DFT-HSE06 predicts that a (101)-oriented tetragonal WNi3Zn2 surface (space group P4/mmm) (10.3 Å film) has an electronic density of states near the Fermi level (within about 0.2 eV) of 0.400 states/eV per atom. r2SCAN+SOC gives tetragonal Y3Pd12Bi (space group P4/mmm) an electronic density of states near the Fermi level (within about 0.4 eV) of 0.394 states/eV per atom. PBEsol+D3(BJ) predicts that a (100)-oriented tetragonal BaLaS2F surface (space group P4/nmm) (6.3 Å film) has a surface energy σ of 1.16 J m⁻². SevenNet-l3i5 (machine-learned potential) predicts that orthorhombic CaMg3La2Pt4 (space group C222) has a transverse wave speed cT in a polycrystalline solid of 0.882 km/s and a ΘD (elastic) of 106.3 K. DFT-r2SCAN gives a silicon atom occupying an oxygen lattice site (6-fold site) in hexagonal lanthanum oxide (5.56% Si) a unit cell dimension a of 3.970 Å, a c-axis lattice parameter of 6.292 Å, an average distance from the dopant site to its 6 nearest neighbors of 2.969 Å and a per-atom volume change ΔV/V0 of 4.857 %. DFT-HSE06 predicts that Sr3Ga2As4 (space group C2/c) has a heat of formation of -1.01 eV atom⁻¹. DFT-PBEsol gives In substituting for Zn (8-fold site) in Ca4Zn3Sn (space group R-3m) (1 in 12) an electronic density of states near the Fermi level (within about 0.4 eV) of 0.560 states/eV per atom. r2SCAN+SOC predicts that a palladium atom occupying a rhodium lattice site in tetragonal IrRhNi2 (space group I-4m2) (1 in 9) (remark: doubtful: it includes the strain energy of another functional's geometry) has a substitutional energy of 0.49 eV. DFT-PBEsol gives MnCdAl4O8 (space group F-43m) (remark: doubtful) a harmonic mean of the directional hole effective masses of 1.751 m_e. r2SCAN+SOC gives Ge substituting for Si in Co2PdSi2 (space group P4/mbm) (1 in 12) an electronic density of states near the Fermi level (within about 0.4 eV) of 0.519 states/eV per atom. MACE-MPA-0 (machine-learned potential) predicts that a selenium atom occupying a sulfur lattice site (site 3 of 4) in monoclinic Ca2GeS4 (space group P2_1) (1 in 16) has a substitutional energy of 0.19 eV. r2SCAN+SOC predicts that the (100) surface of AcZn2VN4 (space group I-42m) (10.7 Å film) (remark: doubtful: it includes the strain energy of another functional's geometry) has a surface energy σ of 1.34 J m⁻².